When MgMnPd2 [Pmma] is calculated with r2SCAN meta-GGA, the energy gain of the FM state over the most stable alternative spin configuration is -23 meV per magnetic atom.

When Ca4TiO5 [R-3m] is calculated with r²SCAN+U, the energy gain of the FM state over the most stable alternative spin configuration is -89 meV per magnetic atom.

We ran r²SCAN+rVV10 on Co2Se5Y2 [Cm] and found that its energy gain of the FM state over the most stable alternative spin configuration is -155 meV per magnetic atom.

When FePO4 [C2] is calculated with r²SCAN+U, the energy gain of the FM state over the most stable alternative spin configuration is -8 meV per magnetic atom.

When Fe2MoO6 [R3m] is calculated with r²SCAN+U, the energy gain of the FM state over the most stable alternative spin configuration is -196.1 meV per magnetic atom.

We ran r²SCAN+U on HfO12W4 [P-1] and found that its energy gain of the FM state over the most stable alternative spin configuration is -13 meV per magnetic atom.

When AgCo4Cu5La2 [Pmmm] is calculated with r2SCAN meta-GGA, the energy gain of the FM state over the most stable alternative spin configuration is -44 meV per magnetic atom.

When CrP2N5 [P-1] is calculated with r²SCAN+rVV10, the energy gain of the FM state over the most stable alternative spin configuration is -43 meV per magnetic atom.

When MnN3Th2 [Immm] is calculated with r2SCAN meta-GGA, the energy gain of the FM state over the most stable alternative spin configuration is -75 meV per magnetic atom.

When MnO5Zn4 [R3m] is calculated with r²SCAN+U, the energy gain of the FM state over the most stable alternative spin configuration is -134 meV per magnetic atom.

When GeIrLi2O6 [Pnn2] is calculated with r2SCAN meta-GGA, the energy gain of the FM state over the most stable alternative spin configuration is -83 meV per magnetic atom.

We ran r²SCAN+rVV10 on FeMgNiSe4Sn [Pm] and found that its energy gain of the FM state over the most stable alternative spin configuration is -89 meV per magnetic atom.

When Lu2CuFeO5 [P-6m2] is calculated with r²SCAN+U, the energy gain of the FM state over the most stable alternative spin configuration is -178 meV per magnetic atom.

We ran r²SCAN+U on BaCu2O3 [Pnma] and found that its energy gain of the FM state over the most stable alternative spin configuration is -50 meV per magnetic atom.

When AlMn2Zn [Fm-3m] is calculated with r2SCAN meta-GGA, the energy gain of the FM state over the most stable alternative spin configuration is 12 meV per magnetic atom.

When GeLiMn [F-43m] is calculated with r2SCAN meta-GGA, the energy gain of the FM state over the most stable alternative spin configuration is 185 meV per magnetic atom.